First-principles data

1. Si, complex of interstitial chromium and a carbon substitutional, charge 0, spin 2, about Cs symmetry, nucleus: Si with 4 Si at 2.31 to 2.39 Å and 1 Cr at 2.57 Å, 2.57 Å from the atom with the most spin: DD-PBE0 on HSE06 geometries (remark: the isotropic part lacks core polarization) isotropic ²⁹Si hyperfine coupling a 6.99 MHz, axial ²⁹Si hyperfine coupling b (A∥ = a + 2b) 0.37 MHz